K3Cu3P2 (space group R-3m, rhombohedral) was studied in DFT (r2SCAN), where its mean on site force constant (K) equals 32 N/m, its mean on site force constant (Cu) equals 90 N/m and its mean on site force constant (P) equals 141 N/m.
Within r2SCAN+rVV10, CsEuSiS4 (space group P212121, orthorhombic) (temperature: 300 K) is found to have a median speed (heat carriers along the best direction) of 1.3 km/s and a median lifetime (heat carriers along the best direction) of 10 ps.
Holes in the valence band of 3R-molybdenum sulfide selenide (space group R3m, rhombohedral) was studied in r2SCAN with spin–orbit coupling (remark: The undoped crystal's own electrons and holes change the coefficient by 10 μV/K or more up to 10¹⁸ per cm³ at 900 K, and the second set's often at heavier doping and lower temperature too. Those values hang on the gap, and on giving electrons and holes the same relaxation time. r2SCAN usually makes a gap too narrow. HSE06 gives these bands a gap of 1.34 eV), where its Seebeck coefficient at 900 K (doping 1e+18 per cm³) equals 338 μV/K, its Seebeck coefficient at 900 K (doping 1e+19 per cm³) equals 412 μV/K, its Seebeck coefficient at 900 K (doping 1e+20 per cm³) equals 226 μV/K and its Seebeck coefficient at 900 K (doping 1e+21 per cm³) equals 85 μV/K.
La2MgPtO6 (space group R-3) (at 300 K) was studied in DFT (r2SCAN), where its frequency below which heat is carried (50%) equals 90 cm-1 and its frequency below which heat is carried (90%) equals 481 cm-1.
Within DFT (r2SCAN), AuAsO4 (space group C2/c, monoclinic) is found to have a percent change of axes for 1 percent of volume (a) of -0.12, a percent change of axes for 1 percent of volume (b) of 1.29 and a percent change of axes for 1 percent of volume (c) of -0.13.
Within r2SCAN+rVV10, Rb2(OH)Br (space group P21/m, monoclinic) is found to have a rms displacement at 298 K (Rb, a) of 0.175 Å, a rms displacement at 298 K (Rb, b) of 0.160 Å, a rms displacement at 298 K (Rb, c) of 0.153 Å, a rms displacement at 298 K (O, a) of 0.175 Å, a rms displacement at 298 K (O, b) of 0.154 Å and a rms displacement at 298 K (O, c) of 0.172 Å.
Within DFT (r2SCAN), MgTiNi2Bi2 (space group I-42d, tetragonal) (temperature: 600 K) is found to have a lattice thermal conductivity of 3.2 W/(m K), an isotopically pure lattice thermal conductivity of 3.3 W/(m K), a lattice thermal conductivity in 100 nm grains of 2.4 W/(m K), a lattice thermal diffusivity of 1.5 mm²/s, an isochoric heat capacity of 2.15 MJ/(m³ K) and a heat capacity weighted anharmonic linewidth percent of frequency of 1.7.
Within DFT (r2SCAN), Ac2O3 (space group P-3m1) is found to have a vibrational free energy (50 K) of 42 meV/atom, a vibrational free energy (100 K) of 39 meV/atom, a vibrational free energy (200 K) of 23 meV/atom, a vibrational free energy (298 K) of -3 meV/atom, a vibrational free energy (600 K) of -123 meV/atom and a vibrational free energy (1000 K) of -339 meV/atom.
Within DFT (r2SCAN), GaCr5Se8 (space group F-43m) is found to have a mean phonon frequency of 175 cm-1, a Debye temperature of the mean phonon frequency of 336 K, a widest phonon gap of 6 cm-1, a zero point energy of 32.5 meV/atom and an isochoric specific heat at 298 K of 0.340 J/(g K).
Ca3AlN3 (space group P21/c) was studied in DFT (r2SCAN), where its vibrational free energy (50 K) equals 63 meV/atom, its vibrational free energy (100 K) equals 62 meV/atom, its vibrational free energy (200 K) equals 53 meV/atom, its vibrational free energy (298 K) equals 37 meV/atom, its vibrational free energy (600 K) equals -50 meV/atom and its vibrational free energy (1000 K) equals -222 meV/atom.
Within HSE06 with spin–orbit coupling, holes in the valence band of ScRhTe (space group F-43m, cubic) is found to have a highest power factor over relaxation time (with a coefficient of at least 100 microvolt per K, 600 K) of 16 ×10¹⁰ W/(m K² s) and a highest power factor over relaxation time (with a coefficient of at least 100 microvolt per K, 900 K) of 37 ×10¹⁰ W/(m K² s).
K3Tb(PO4)2 (space group P21/m, monoclinic) was studied in DFT (r2SCAN), where its nearest neighbours (P–O) equals 1.53 Å, its nearest neighbours (Tb–O) equals 2.26 Å and its nearest neighbours (K–O) equals 2.59 Å.
Holes in the valence band of zirconium molybdate (space group Pmn21, orthorhombic) was studied in r2SCAN with spin–orbit coupling, where its highest power factor over relaxation time (300 K) equals 12 ×10¹⁰ W/(m K² s), its highest power factor over relaxation time (600 K) equals 14 ×10¹⁰ W/(m K² s) and its highest power factor over relaxation time (900 K) equals 14 ×10¹⁰ W/(m K² s).
Within r2SCAN with spin–orbit coupling, holes in the valence band of CuGeAsS (space group R3m, rhombohedral) (remark: The undoped crystal's own electrons and holes change the coefficient by 10 μV/K or more up to 10²⁰ per cm³ at 300 K, up to 10²⁰ at 600 K and up to 10²¹ at 900 K, and the second set's often at heavier doping and lower temperature too. Those values, of which some even have their sign reversed, hang on the overlap, and on giving electrons and holes the same relaxation time. r2SCAN can close a real gap. HSE06 gives these bands a gap of 0.40 eV) is found to have a highest power factor over relaxation time (300 K) of 7.5 ×10¹⁰ W/(m K² s), a highest power factor over relaxation time (600 K) of 20 ×10¹⁰ W/(m K² s) and a highest power factor over relaxation time (900 K) of 30 ×10¹⁰ W/(m K² s).
Holes in the valence band of Sn3GeO5 (space group P21, monoclinic) was studied in HSE06 with spin–orbit coupling, where its highest power factor over relaxation time (300 K) equals 4.3 ×10¹⁰ W/(m K² s), its highest power factor over relaxation time (600 K) equals 13 ×10¹⁰ W/(m K² s) and its highest power factor over relaxation time (900 K) equals 22 ×10¹⁰ W/(m K² s).
Holes in K3(B12H12)Br (space group R-3m) was studied in r2SCAN with spin–orbit coupling, where its Seebeck coefficient at 300 K (doping 1e+18 per cm³) equals 716 μV/K, its Seebeck coefficient at 300 K (doping 1e+19 per cm³) equals 517 μV/K, its Seebeck coefficient at 300 K (doping 1e+20 per cm³) equals 320 μV/K and its Seebeck coefficient at 300 K (doping 1e+21 per cm³) equals 126 μV/K.
MgCdSn2As4 (space group I-4, tetragonal) was studied in DFT (r2SCAN), where its band edge's slope at 300 K (conduction edge at a fixed lattice) equals -0.09 meV/K, its band edge's zero point shift (conduction edge at a fixed lattice) equals -11 meV and its band edge's shift at 300 K (conduction edge at a fixed lattice) equals -32 meV.
PtSnS4 (space group P2/m, monoclinic) (temperature: 300 K) was studied in r2SCAN+rVV10, where its frequency below which heat is carried (50%) equals 70 cm-1 and its frequency below which heat is carried (90%) equals 126 cm-1.
Within r2SCAN+U, Ca3Cr2Ti3O12 (space group Ia-3d, cubic) is found to have an energy above hull of 21 meV/atom and a density of 3.85 g/cm³.
Within hybrid DFT (HSE06), Ba2TiSnO6 (space group Fm-3m, cubic) is found to have an electronic permittivity of 4.57, a refractive index of 2.14, a birefringence of 0.000, a reflectance below the gap of 0.132 and an electronic polarisability of 17.4 Å³ per formula unit.
Within r2SCAN+U, BiFeIn2O6 (space group R3) (at 600 K) is found to have a frequency below which heat is carried in 100 nm grains (50%) of 53 cm-1 and a frequency below which heat is carried in 100 nm grains (90%) of 197 cm-1.
Within r2SCAN+rVV10, Ba2OI2 (space group Ibam, orthorhombic) is found to have a rms displacement at 298 K (Ba, a) of 0.147 Å, a rms displacement at 298 K (Ba, b) of 0.133 Å, a rms displacement at 298 K (Ba, c) of 0.113 Å, a rms displacement at 298 K (O, a) of 0.135 Å, a rms displacement at 298 K (O, b) of 0.135 Å and a rms displacement at 298 K (O, c) of 0.109 Å.
CuHg2BSe4 (space group I-4, tetragonal) was studied in r2SCAN with spin–orbit coupling (remark: The undoped crystal's own electrons and holes change the coefficient by 10 μV/K or more up to 10¹⁹ per cm³ at 300 K, up to 10²⁰ at 600 K and up to 10²⁰ at 900 K, and the second set's often at heavier doping and lower temperature too. Those values, of which some even have their sign reversed, hang on the gap, and on giving electrons and holes the same relaxation time. r2SCAN usually makes a gap too narrow), where its undoped carriers of each sign (300 K) equals 6.5e+17 per cm³, its undoped carriers of each sign (600 K) equals 3.8e+18 per cm³ and its undoped carriers of each sign (900 K) equals 1.3e+19 per cm³.
Electrons in Pb2PdCl6 (space group P21/c) was studied in HSE06 with spin–orbit coupling (remark: The electrons are so heavy that they may hop rather than move in bands, which the calculation assumes), where its Seebeck coefficient at 600 K (doping 1e+18 per cm³) equals -764 μV/K, its Seebeck coefficient at 600 K (doping 1e+19 per cm³) equals -565 μV/K, its Seebeck coefficient at 600 K (doping 1e+20 per cm³) equals -366 μV/K and its Seebeck coefficient at 600 K (doping 1e+21 per cm³) equals -162 μV/K.